Simulation summary

(Gd,Nb)-codoped HfO2 in the non-polar Pbcn phase, with Gd on 3.12% and Nb on 3.12% of cation sites, σ = 0, single SQS configuration, Hf30GdNbO64; HSE06 on r2SCAN+rVV10 geometries (remark: not checked against measurements; 4f levels left out); highest occupied energy level vs. that of the polar Pca2_1 polymorph, aligned on the anions -0.37 eV; CBO with respect to the polar Pca21 phase, aligned at the anions 0.21 eV
a shorted capacitor of polar (Pca21) Hf0.5Zr0.5O2 (001) between Mo-ended MoN(0001) electrodes, 8 cation planes thick, ordered alloy, NiAs-type MoN strained to fit the film, abrupt single-domain model, polarization counted from cubic fluorite, at the interface that the polarization points away from; r2SCAN+rVV10 (remark: not checked against measurements; the electrode is strained by up to 8.1%); area-normalised count of contacts from film oxygen to electrode molybdenum 22.7 per nm²; minimum distance between O in the film and Mo in the electrode 2.16 Å; average O(film)–Mo(electrode) contact distance 2.21 Å; area-normalised count of contacts from film hafnium to electrode molybdenum 11.4 per nm²; minimum distance between Hf in the film and Mo in the electrode 2.96 Å; average Hf(film)–Mo(electrode) contact distance 3.55 Å
layered hexagonal (held flat) AlN with Mg on 8.33% of the cation sites and Ti on 8.33% of the cation sites, clamped to the wurtzite phase's (0001) plane at 0% biaxial strain, one quasi-random Al40Mg4Ti4N48 cell; PBEsol (remark: not checked against measurements); a 3.156 Å; cell length c 4.401 Å
bare Co(0001), reaction HfCl4 → HfCl3* + Cl* at a full inhibitor layer of (dimethylamino)trimethylsilane (bound by SiMe3(NMe2) → SiC5H14N* + ½ H2; 2.0 per nm²), less one molecule per cell,, 1.47 nm² cell; rev-vdW-DF2//r2SCAN+rVV10 (remark: not checked against measurements; from a constrained structure, not a true saddle); transition-state energy relative to the separated reactants -2.14 eV; activation energy Ea referenced to the adsorbed state 0.12 eV; ETS(inhibited) − ETS(uninhibited), each at its best site -0.40 eV
clean RuAl(110) slab, surface Ru atom (bonded to 6 Al and 4 Ru, and to 2 Cl of the adsorbate; 0.2 Å above the adsorbate-free surface's top heavy atom) beside reacted NbCl5 (split into Cl3Nb (on Al and Ru) and 2 × Cl (on Al and Ru)), adsorbed at a surface density of 1.00 × 10¹⁴ per cm²; RPBE ΔSCF on r2SCAN+rVV10 geometries (remark: its lab check passed, but had no case like this; other products may be lower); EB(Ru 3d5/2) − EB(substrate Ru 3d5/2) 0.16 eV
B3 aluminum antimonide, Mo in an interstitial position (Mo_i); r2SCAN+rVV10 with HSE06 band edges (remark: a lower state may be missing; a charge may not be stable); max. stable charge state q 2 e
substitutional Ga at a top-layer Si site of the Si-terminated Mo3Si(110) surface; rev-vdW-DF2 (remark: this method missed its lab check on pure metals); ΔE for host + GaH3(g) → host with Ga in place of one Si + 3/2 H2(g) + Si(s) -1.13 eV; segregation energy relative to the equivalent site 3.2 Å below the surface (negative if this site is favored) -0.17 eV
bare monoclinic HfO2(001), surface Hf atom (bonded to 6 O, and to O of the adsorbate; 1.2 Å below the adsorbate-free surface's top heavy atom) beside intact adsorbed acetic acid, coverage 0.95 per nm²; HSE06 ΔSCF on r2SCAN+rVV10 geometries (remark: its lab check passed, but had no case like this; the surface is metastable, as it has a lower form; at best metastable, as a reacted form is lower; a bond of the surface opens; less sure for a transition metal in a compound); EB(Hf 4f7/2) − EB(substrate Hf 4f7/2) 0.11 eV
bare Ru(0001) surface, reaction [C4H9N]H* + Hf(NMe2)4 → [C4H9N]Hf(NMe2)3* + HNMe2 (Hf(NMe2)4 = tetrakis(dimethylamido)hafnium) at a full inhibitor layer of butylamine (bound by BuNH2 → C4H10N* + ½ H2; 2.5 per nm²), 1.57 nm² periodic slab model; r2SCAN+rVV10 (remark: not checked against measurements); reaction energy to the adsorbed products, relative to the separated reactants -0.38 eV
amorphous In-Ga-Zn oxide (In:Ga:Zn = 3:1:1), O atom (bonded to 3 In and 1 Ga; 3.03 Å from the defect) at interstitial H (charge -1; as H on metal; nearest metals In at 1.8 Å, Zn at 1.9 Å, Ga at 2.7 Å, In at 2.9 Å and In at 3.3 Å); r²SCAN (remark: not checked against measurements; a learned potential made the glass; usually not the lowest form at this charge; without the cell's charged background, about 0.2 eV higher per unit of positive charge; with the core hole its sign may differ); initial-state O 1s core-level shift (CLS) from the mean O binding energy in the defect-free film 0.04 eV; ΔEB(O 1s, initial state) with respect to the same site in the defect-free cell -0.22 eV
amorphous In-Ga-Zn oxide (In:Ga:Zn = 3:2:1), O vacancy (charge +1; the missing O was bonded to 3 In; nearest metals In at 2.1 Å, In at 2.4 Å, In at 3.2 Å, In at 3.3 Å and Ga at 3.5 Å); HSE06 on r2SCAN geometries (remark: not checked against measurements; a learned potential made the glass; it may ionize in a larger cell; this form is never the stable one in HSE06); RMS field spread σB of the whole In, Ga and H EPR hyperfine pattern about its center of gravity 269.2 mT; rms width of the whole ESR spectrum from In, Ga and H hyperfine coupling with the dominant nucleus omitted 97.6 mT; unpaired-spin participation ratio relative to the cell size (about 170 atoms) 0.093
aqueous [TaO(H3SiO4)(OH)3(H2O)]⁻, distorted octahedral, singlet, ligand bound by 1 O, protonated at O ×3; ligand, in any protonation state: silicate; B3LYP-D4/C-PCM with no outer waters; highest harmonic vibrational frequency 3833 cm^-1
gas-phase ion-pair formation e⁻ + WO2(NMe2) → WO2⁻ + NMe2⁺ + e⁻; ωB97M-V//ωB97X-D3(BJ) (remark: not checked against measurements; a ground state's spin is unsure; the ion is taken intact, though it has a lower isomer); reaction threshold energy from thermochemistry at 0 K 10.95 eV
Zn(C2H5)F/Mo(110) adsorption system; rev-vdW-DF2 (remark: this method missed its lab check; some starts fell apart, so it may be short-lived); Ead (negative = bound) -1.83 eV; reaction energy to form it from solid zinc and gaseous CH4, HF and H2 -0.06 eV
self-standing CeO2(100) film of 5 cationic layers derived from the bulk Fm-3m fluorite structure, bare surfaces; r2SCAN+rVV10 (remark: not checked against measurements); surface stress component parallel to the 5.43 Å lattice vector (positive = tensile) 1.32 N/m; surface stress perpendicular to the 5.43 Å cell edge (tensile positive) 1.32 N/m; abs. shear surface stress (along the 5.43 Å cell axis) 0.00 N/m
a-InGaZnO (In:Ga:Zn = 2:2:1), Ga atom (bonded to 4 O; 3.23 Å from the defect) at interstitial H (charge +1; as a hydroxyl; nearest metals Ga at 2.3 Å, Zn at 2.6 Å, Ga at 2.9 Å, In at 3.1 Å and Ga at 3.2 Å); r²SCAN (remark: not checked against measurements; a learned potential made the glass; includes a lasting rearrangement of the glass; without the cell's charged background, about 0.2 eV higher per unit of positive charge; with the core hole its sign may differ); initial-state Ga 1s core-level shift (CLS) from the mean Ga binding energy in the defect-free film 0.52 eV; ΔEB(Ga 1s, initial state) with respect to the same site in the defect-free cell -0.03 eV